With GGA-PBE, we obtain for FeTeSe (space group Pmn21) (biaxially strained by +2% in the (001) plane) (remark: doubtful) a strain energy of 11.21 meV per atom.